{"formula": "a-SiO2 with an OH site density of 4.1 sites/nm²", "case": "reaction O-H* + Ru(PhEt)(Et-chd) → O-Ru(PhEt)(Et-chd·H)* (Ru(PhEt)(Et-chd) = (1-ethyl-1,4-cyclohexadiene)(ethylbenzene)ruthenium) at a full inhibitor layer of trimethoxy(propyl)silane (bound by Si(nPr)(OMe)3 + H* → SiC5H13O2* + CH4O; 2.8 per nm²), less one molecule per cell,, supercell area 1.45 nm², p_gas = 10 Pa", "xc": "transition-state theory on r²SCAN+rVV10", "remark": "not checked against measurements; from a constrained structure, not a true saddle; one patch of a glass that a learned potential made; the product can fall back, so it assumes a further step that takes 1 s; the slab has a lower form; with estimated vibrations", "log10 of the net turnover frequency in s⁻¹ at 150 °C, neglecting competing reactions": -18.9, "log10 of the net turnover frequency in s⁻¹ at 250 °C, neglecting competing reactions": -17.4, "log10 of the net turnover frequency in s⁻¹ at 350 °C, neglecting competing reactions": -17.2}
{"formula": "an interstitial N2 molecule in amorphous In2O3", "case": "charge 0, as an N2 molecule, with N bonded to In at 2.60 Å, and N bonded to no metal", "xc": "r2SCAN", "remark": "a learned potential made the glass", "N–N bond distance [Å]": 1.098, "ω_max of the defect (harmonic, host fixed) [cm-1]": 2332, "avg. Bader charge per atom of that N [e]": -0.06}
{"formula": "aluminum- and vanadium-doped TiO2 anatase (1 Al and 1 V in place of titanium in 8 formula units)", "case": "stress-free P2 structure, lowest-energy arrangement identified", "xc": "r²SCAN+rVV10", "remark": "not checked against measurements", "smallest lattice constant [Å]": 3.742, "intermediate lattice parameter [Å]": 3.742, "longest cell parameter [Å]": 9.456, "V/f.u. [Å^3]": 33.09, "largest displacement magnitude u_max from ideal positions [Å]": 0.11}
{"formula": "the gas-phase dissociation Rh(Me-amd)(CO) → Rh(CO) + Me-amd", "case": "Me-amd: N,N'-dimethylacetamidinato", "xc": "PBE0-D3(BJ)//ωB97X-D3(BJ)", "remark": "not checked against measurements", "bond strength (BDE, 0 K) [eV]": 3.10}
{"formula": "pair of neutral S and Sr atoms in vacuum", "case": "classical trajectories on the repulsive branch of the lowest potential curve found, at the stated c.m. energy", "xc": "scalar-relativistic MP2", "remark": "not checked against measurements", "transport cross section at 100 eV [Å²]": 4.11, "transport cross section at 300 eV [Å²]": 2.41, "transport cross section at 1000 eV [Å²]": 1.14, "transport cross section at 3000 eV [Å²]": 0.543}
{"formula": "gaseous TaOI2", "case": "name: diiodooxotantalum", "xc": "PBE0-D3(BJ)//ωB97X-D3(BJ)", "remark": "not checked against measurements; a ground state's spin is unsure", "adiabatic electron affinity EA_ad [eV]": 2.03}
{"formula": "amorphous InGaZnO4", "case": "In atom (neighbours O at 2.15, 2.17, 2.23 and 2.25 Å; nearest metal Ga at 2.96 Å; 3.87 Å from the defect) with the most spin in its sphere at an O vacancy holding one H (charge 0; as H on metal; the missing O was bonded to 2 In and 1 Ga; nearest metals Ga at 2.1 Å, Ga at 2.3 Å, In at 2.5 Å, In at 2.7 Å and In at 3.4 Å)", "xc": "r2SCAN", "remark": "a learned potential made the glass; it may ionize in a larger cell; this form is never the stable one in HSE06", "l = 0 component of the spin population in the atom's PAW augmentation sphere [electrons]": 0.204, "p-orbital spin population in the atom's PAW sphere [electrons]": 0.050, "l = 2 spin population in the atom's PAW augmentation sphere [electrons]": -0.003}
{"formula": "Au3 Y1", "sg": "Pmmn, no. 59", "case": "after r2SCAN structural relaxation, unit cell with a < c < b", "xc": "PBEsol", "mean Fermi velocity v_F [×10⁵ m/s]": 7.41}
{"formula": "clean AlN(10-10) surface", "case": "O atom (bonded to H and C, and to Al of the surface) of intact adsorbed MeOH, at a coverage of 1.08/nm²", "xc": "r²SCAN on r²SCAN+rVV10 geometries", "remark": "at best metastable, as a reacted form is lower", "O Bader charge (ground state) [e]": -1.31, "Q_Bader of O (final state, incl. core-hole charge) [e]": -0.85, "screening electrons gained by the adsorbate with the core hole (Bader count, which overstates charge transfer)": 0.20}
{"formula": "polar orthorhombic (Pca21) HfO2 with Sn on 6.25% of the cation sites", "case": "(001) film, biaxial strain ε = -2%, one quasi-random cation arrangement in a Hf30Sn2O64 cell", "xc": "r²SCAN+rVV10", "mean atomic charge of Sn from Bader analysis [e]": 2.62, "mean atomic charge of Hf from Bader analysis [e]": 2.73, "mean atomic charge of O from Bader analysis [e]": -1.36}
{"formula": "zinc-blende SiGe", "sg": "F-43m, no. 216", "case": "S replacing Si, atomically ordered alloy, global-minimum geometry for each charge state q", "xc": "DD-r²SCAN", "remark": "not checked against measurements", "isotropic elastic dipole in charge state +2 with the Fermi level at the VBM (positive for lattice expansion) [eV]": 2.4}
{"formula": "bare Cu(100)", "case": "ordered monolayer of the amine C18H39N (R-NH2 → RNH2*, R = octadecyl), 5.26 molecules per nm², 2 per cell", "xc": "rev-vdW-DF2", "remark": "this kind of calculation missed its lab check; not every molecule is bonded to the surface", "film thickness from the topmost atom of the uncoated substrate to the topmost atom of the monolayer, ignoring hydrogen [Å]": 23.2}
{"formula": "clean Ru(0001) surface", "case": "reaction HfCl4 → HfCl3* + Cl* at a full inhibitor layer of trimethylamine (bound by NMe3 → C3H8N* + ½ H2; 3.2 per nm²), supercell area 1.57 nm², p_gas = 10 Pa", "xc": "transition-state theory on rev-vdW-DF2//r²SCAN+rVV10", "remark": "not checked against measurements; from a constrained structure, not a true saddle; the inhibitors move aside, over an unknown barrier; the top may be a constrained point on the way into the layer; with estimated vibrations", "log10 of the net turnover frequency in s⁻¹ at 150 °C, neglecting competing reactions": 0.4, "log10 of the net turnover frequency in s⁻¹ at 250 °C, neglecting competing reactions": 0.2, "log10 of the net turnover frequency in s⁻¹ at 350 °C, neglecting competing reactions": -1.1}
{"formula": "Ge2 Mg1 Y2", "sg": "P4/mbm, no. 127", "case": "relaxed using the r2SCAN functional", "xc": "r²SCAN+SOC + Boltzmann transport with a constant mean free path", "remark": "the same calculation in r2SCAN missed its lab check", "apparent carrier density 1/(e·abs(⟨R_H⟩)) at 295 K [×10²² cm⁻³]": 1.49, "Hall mobility μ_H at 295 K per nanometer of mean free path [cm² V⁻¹ s⁻¹]": 1.18}
{"formula": "NH2/NH-terminated amorphous Si3N4 (4.3 NH2/nm², 4.3 NH/nm²)", "case": "Mo(CO)6 adsorbed on a full inhibitor layer of acetic acid (bound by AcOH + NH2* → C2H3O2* + NH3; 4.3 per nm²), less one molecule per cell,, slab cell with a surface area of 1.16 nm²", "xc": "r²SCAN+rVV10", "remark": "one patch of a glass that a learned potential made; the slab has a lower form", "shortest adsorbate–surface O–H distance (O of the adsorbate, H of the surface) [Å]": 2.58, "height of the precursor Mo atom above the topmost heavy atom of the undisturbed layer [Å]": 1.0, "net Bader charge of the adsorbed molecule [e]": -0.03}
{"formula": "the gas-phase dissociative ionization e⁻ + GeMe(SiH3) → GeMe + SiH3⁺ + 2 e⁻", "xc": "CCSD(T)//ωB97X-D3(BJ)", "remark": "not checked against measurements", "thermodynamic energy threshold E_thr at 0 K [eV]": 10.49}